First-principles data

ωB97M-V without VV10//ωB97X-D3(BJ) predicts that gaseous Mg(NHMe)(NEtMe) (name: (ethylmethylamido)(methylamido)magnesium) (remark: not checked against measurements) has an α_iso (static, electronic) of 14.2 Å³.
ωB97M-V without VV10//ωB97X-D3(BJ) gives gaseous Co(tBu-dad)2 (name: bis(1,4-di-tert-butyl-1,4-diazabutadiene)cobalt) (remark: not checked against measurements; spin-contaminated) an α_iso (static, electronic) of 46.0 Å³.
ωB97M-V without VV10//ωB97X-D3(BJ) predicts that gaseous LaEt2(NH2) (name: amidodiethyllanthanum) (remark: not checked against measurements) has an α_iso (static, electronic) of 17.1 Å³.